trigonal Al1 Ga2 N3 (#156), +2.4% uniaxial strain along [0001], other dimensions held; revPBE; energy relative to the unstrained cell: 7.662 meV/atom; uniaxial stress, positive in tension: 8.609 GPa
tetragonal ZrOS, +2% biaxial strain in the (001) plane; DFT-PBE; energy relative to the unstrained cell: 9.956 meV/atom; mean in-plane stress, positive in tension: 5.718 GPa
trigonal Al1 Cu2 In1 O4 (#164), -1.5% uniaxial strain along [0001], other dimensions held; MACE-MPA-0 (machine-learned potential); energy relative to the unstrained cell: 3.421 meV/atom; uniaxial stress, positive in tension: -6.103 GPa
trigonal ordered Sn0.125Si0.875C (#156), -3% uniaxial strain along [0001]; GFN1-xTB (tight binding); energy relative to the unstrained cell: 13.78 meV/atom; uniaxial stress, positive in tension: -12.85 GPa
rock-salt LiCl (Fm-3m), +4.5% biaxial strain in the (110) plane, other dimensions held; DFT-PBEsol; energy relative to the unstrained cell: 14.78 meV/atom; mean in-plane stress, positive in tension: 3.141 GPa
rhombohedral As1 Br1 Mg2 (#166), -1% biaxial strain in the (10-10) plane; PET-OMAD-S (machine-learned potential); energy relative to the unstrained cell: 1.158 meV/atom; mean in-plane stress, positive in tension: -0.810 GPa
InGaO3 (R-3), -1% biaxial strain in the (0001) plane; SevenNet-l3i5+D3(BJ) (machine-learned potential); energy relative to the unstrained cell: 2.573 meV/atom; mean in-plane stress, positive in tension: -3.650 GPa
rhombohedral C4 Nb1 Zr3 (#166), +2% biaxial strain in the (0001) plane, other dimensions held; PET-OMat-S (machine-learned potential); energy relative to the unstrained cell: 16.85 meV/atom; mean in-plane stress, positive in tension: 10.28 GPa
trigonal As2 Au1 Ba1 In1 (#156), -3% uniaxial strain along [0001]; optB88-vdW; energy relative to the unstrained cell: 4.683 meV/atom; uniaxial stress, positive in tension: -1.707 GPa
trigonal Co2 Ni1 Si6 (#164), -3.6% biaxial strain in the (0001) plane; GFN1-xTB (tight binding); energy relative to the unstrained cell: 23.75 meV/atom; mean in-plane stress, positive in tension: -4.725 GPa
monoclinic ordered Sn0.5Ge0.25Si0.25 (#6), -2% uniaxial strain along [001]; DFT-PBE; energy relative to the unstrained cell: 3.841 meV/atom; uniaxial stress, positive in tension: -2.048 GPa
trigonal Ge2 Sc2 Te5 (#164), +2.4% uniaxial strain along [11-20]; rev-vdW-DF2; energy relative to the unstrained cell: 3.184 meV/atom; uniaxial stress, positive in tension: 1.504 GPa